{"compound": "Cu2CoSiS4", "space_group": "#121", "system": "-0.8% (001) biaxial strain", "method": "optB88-vdW", "density of states within about 0.4 eV of the Fermi level [states/eV per atom]": 0.370, "largest spin moment on one atom [μB]": 2.066}
{"compound": "MnCoS", "space_group": "#131", "method": "BLYP", "density of states within about 0.4 eV of the Fermi level [states/eV per atom]": 0.770, "spin polarisation near the Fermi level [%]": 15.85, "largest spin moment on one atom [μB]": 3.345}
{"compound": "Ti3Nb3Al2C4", "space_group": "#156", "system": "under uniaxial strain of +2% in the [11-20] direction", "method": "PBE", "density of states within about 0.4 eV of the Fermi level [states/eV per atom]": 0.324}
{"compound": "NbTi3O8", "space_group": "P2/m", "system": "+4.5% shear strain between [010] and [001]", "method": "WC", "remark": "doubtful", "density of states within about 0.4 eV of the Fermi level [states/eV per atom]": 0.334}
{"compound": "TiTaNbN3", "space_group": "#5", "method": "revPBE", "density of states within about 0.4 eV of the Fermi level [states/eV per atom]": 0.416}
{"compound": "FeTeS", "space_group": "P21/c", "system": "-1% uniaxial strain along [010]", "method": "LDA", "remark": "doubtful", "density of states within about 0.4 eV of the Fermi level [states/eV per atom]": 0.577}
{"compound": "Pb6C5Ge", "space_group": "#156", "method": "LDA", "density of states within about 0.4 eV of the Fermi level [states/eV per atom]": 0.256}
{"compound": "Mo3P", "space_group": "#121", "system": "-1.2% (001) biaxial strain", "method": "r2SCAN", "density of states within about 0.4 eV of the Fermi level [states/eV per atom]": 0.651, "energy relative to the unstrained cell [meV/atom]": 6.067, "mean in-plane stress, positive in tension [GPa]": -5.527}